Calculated properties

Compound	Symmetry	Theory	Mean separation ⟨d⟩ between selenium and its 3 closest neighbors [Å]
monoclinic PdPtSe4	P2/m, monoclinic	PBE+D3(BJ)	2.528